First-principles data

Q: What does DFT (PBEsol) give for Au incorporated on the In sublattice (site 1 of 2) in bixbyite indium(III) oxide (site fraction 1/16)?
A: The energy of substitution is 5.16 eV.

Q: What does HSE06 hybrid DFT give for a neutral Cd interstitial in Cd4OF6 [P4_2/nmc] (simulation box of 44 atoms)?
A: The calculated widest band gap in the vicinity of the Fermi level is 2.859 eV and the calculated electronic gap between occupied and empty levels is 0.642 eV.